Simulation summary

HSE06 gives Al1 O4 P1 (space group P-42m) a calculated Eg^dir of 7.57 eV.

r2SCAN predicts that Co6 Ni1 Pt1 (space group Fm-3m) has a ΔHf of -0.02 eV per atom.